Compound, Symmetry, System, Method, Calculated HOMO-LUMO gap [eV]
Sn3Zr2S5Se5, "P3m1, No. 156", "neutral Zr vacancy (VZr) (next to 6 S), 45-atom cell", rVV10, 0.123
TlAgLi2Cl6, "R3, No. 146", -, DD-PBE0, 3.452